First-principles data

Formula	Functional	Remark	Result	lab value
P63/mmc Tc(10-10) on Fm-3m SnTe(100)	r2SCAN+rVV10	this method failed a lab check: work of separation	ideal work of separation (W_sep) 2.31 J m⁻²	-
Fm-3m RbH(100)/P6₃/mmc InGaO₃(11-20) interface	r2SCAN+rVV10	-	ideal work of separation (W_sep) 1.24 J m⁻²; minimum interfacial distance 1.85 angstrom; interface dipole barrier -2.33 eV	-
I-42d CuInSe₂(110)/I-42d CuInS₂(110) heterointerface	r2SCAN+rVV10 with HSE06 band edges	-	valence band offset of the film with respect to the substrate 0.30 eV	the interface of CuInS2 with CuInSe2: valence band offset 0.87 eV (in size, core-level XPS)
Bi(0001) on a BaO-terminated BaSnO₃(001) substrate	r2SCAN+rVV10	this method failed a lab check: a work of adhesion's change between two substrates	separation work 0.40 J m⁻²; work of adhesion (capped at twice the metal surface energy) 0.40 J m⁻²	-
F-43m BeTe(110)/I-42d AgGaTe₂(101) interface	r2SCAN+rVV10	-	ideal work of separation (W_sep) 0.23 J m⁻²; minimum interfacial distance 2.49 angstrom; interface dipole barrier -0.09 eV	-
a-ZrO₂ with a crystalline Ta₃Zr metal gate, interfacial oxygen 2 nm⁻²	r2SCAN with HSE06 band edges	a learned potential made the glass; doubtful	hole Schottky barrier 4.166 eV	-
junction between GaAs and ZnS₀.₆₂₅Se₀.₂₅Te₀.₁₂₅, pseudomorphic on GaAs(110)	HSE06 with spin–orbit coupling	this method failed a lab check: barrier for electrons	conduction band offset of the second layer with respect to the first layer 0.039 eV	-
ZrNi₃ on a 3C-SiC(001) substrate	r²SCAN	-	interface energy per unit area 1.54 J m⁻²	-